Computed values

## Pnma NiGe(001) on R-3c Al2O3(01-12)
r2SCAN+rVV10 results
remark: this method failed a lab check: work of separation
work of separation: 0.898 J/m²

## MnO2 (100) [P42/mnm] covered by GeO2 (100) [P42/mnm]
r2SCAN+rVV10 with HSE06 band edges results
valence offset (film less substrate): -0.257 eV
conduction offset (film less substrate): 1.72 eV